Simulation summary

Th impurity at the Σ7 (321)[-111] symmetric tilt grain boundary of face-centered cubic Ir (one solute per 0.83 nm² of boundary area) was studied in RPBE (remark: only its sign in r2SCAN was checked against measurements), where its Rice-Wang strengthening energy per solute atom (positive = strengthening, negative = embrittling), solute left at its as-cleaved site equals -2.26 eV. Ru at the Σ13 (510)[001] symmetric tilt grain boundary in bcc Mo (one solute per 0.76 nm² of boundary area) was studied in GGA-PBEsol (remark: only its sign in r2SCAN was checked against measurements), where its Rice-Wang change in work of separation per solute atom, solute at its most stable site on either fracture surface (negative if embrittling) equals -0.31 eV. Within GGA-PBEsol, hydrogen at the Σ13 (320)[001] symmetric tilt boundary of face-centered cubic Cu (one solute per 0.69 nm² of boundary area) (remark: only its sign in r2SCAN was checked against measurements) is found to have a Rice-Wang strengthening energy per solute atom (positive = strengthening, negative = embrittling), solute left at its as-cleaved site of -0.24 eV. Within GGA-PBEsol, Al in hcp Ru at the symmetric tilt grain boundary with boundary plane (11-21) and rotation axis [1-100] (one solute per 0.84 nm² of boundary area) (remark: only its sign in r2SCAN was checked against measurements) is found to have a Rice-Wang change in work of separation per solute atom, solute at its most stable site on either fracture surface (negative if embrittling) of -0.97 eV.